Formula; Symmetry; Case; Theory; Remark; Formation energy [eV]
magnesium sulfide (MgS); F-43m; neutral lithium at an interstitial site (Li_i), 54-atom cell, Mg-rich; DFT (r2SCAN); doubtful; 0.93
TiV2Si6; C222; neutral silicon vacancy (Vac_Si) (next to 5 Si, 3 Ti and 2 V), 36-atom cell, from the pure elements; DFT (PBEsol); -; 2.96
tungsten diphosphide (WP2); C2/m; neutral phosphorus antisite on the tungsten site (P_W), 36-atom cell, P-rich; DFT (PBEsol); -; 1.77
RuPt4Cu2Al; P4/mmm; neutral ruthenium antisite on the platinum site (Ru_Pt), 32-atom cell, from the pure elements; DFT (PBEsol); -; 0.47
YFe2O4; C2/m; neutral yttrium vacancy (V_Y), 28-atom cell, from the pure elements; DFT (r2SCAN); -; 7.74
Ti3ZnN; P6_3/mmc; neutral hydrogen at an interstitial site (H_i), 30-atom cell, from the pure elements; DFT (PBEsol); -; -0.39
Fe4ZnGaC2; P-6m2; neutral Fe-on-Zn antisite, 32-atom cell, from the pure elements; DFT (r2SCAN); doubtful: it includes the strain energy of another functional's geometry; 0.32
Zr2Ti3NbN6; P3m1; neutral niobium antisite on the titanium site (Nb_Ti) (site 3 of 3), 48-atom cell, from the pure elements; DFT (r2SCAN); -; 1.35
Mg3HfNi8; Cm; neutral nickel vacancy (V_Ni) (site 2 of 4), 36-atom cell, from the pure elements; DFT (r2SCAN); -; 1.58
Y5InSe4; I4/m; neutral yttrium vacancy (V_Y) (next to 1 In and 5 Se), 30-atom cell, from the pure elements; DFT (r2SCAN); -; 1.84
Ba4Ag2Ga; R-3m; neutral barium vacancy (V_Ba) (5-fold site), 28-atom cell, from the pure elements; hybrid DFT (HSE06); doubtful: it includes the strain energy of another functional's geometry; 1.28
Bi2Sb4S2Te7; P3m1; neutral antimony vacancy (V_Sb) (site 3 of 4), 45-atom cell, from the pure elements; TM; doubtful: it includes the strain energy of another functional's geometry; 1.24
TiRh2Si; I4/mmm; neutral titanium antisite on the silicon site (Ti_Si), 32-atom cell, from the pure elements; DFT (PBEsol); -; 0.92
CdHgSe2; I-42d; neutral cadmium self-interstitial (Cd_i), 32-atom cell, from the pure elements; hybrid DFT (HSE06); doubtful: it includes the strain energy of another functional's geometry; 1.37
Cd7S4Se2Te; R3m; neutral sulfur antisite on the selenium site (S_Se) (site 2 of 2), 42-atom cell, from the pure elements; hybrid DFT (HSE06); -; -0.04
ZrTiZn4; F-43m; neutral zirconium vacancy (V_Zr), 24-atom cell, from the pure elements; DFT (PBEsol); -; 2.76
C49 TiSi2; Cmcm; neutral Ti vacancy, 30-atom cell, Ti-rich; DFT (PBEsol); -; 3.00
Pt7Ni; Fm-3m; neutral boron at an interstitial site (B_i), 32-atom cell, from the pure elements; DFT (r2SCAN); doubtful; -0.23
ScCuSnS3; P2_1/m; neutral tin self-interstitial (Sn_i), 36-atom cell, from the pure elements; DFT (PBEsol); doubtful: the cell, or its vacuum, may be too small for this result; 2.48
W3Mo3Pt2; P-4m2; neutral platinum vacancy (V_Pt) (next to 8 Mo and 4 W), 32-atom cell, from the pure elements; DFT (r2SCAN); -; 4.26
Ca2Pt4Al3Si; P-4m2; neutral calcium antisite on the platinum site (Ca_Pt) (site 1 of 3), 30-atom cell, from the pure elements; PET-MAD-S 1.6 (machine-learned potential); -; 3.18
Ga3AlB4N8; Cm; neutral gallium vacancy (V_Ga) (site 1 of 2), 32-atom cell, from the pure elements; r2SCAN+rVV10; -; 5.50
Sn6GeSi5; P3m1; neutral tin vacancy (V_Sn) (site 3 of 6), 36-atom cell, from the pure elements; DFT (r2SCAN); doubtful; 0.71
MgB2S4; I4/m; neutral S vacancy, 56-atom cell, from the pure elements; DFT (LDA); doubtful: it includes the strain energy of another functional's geometry; 4.01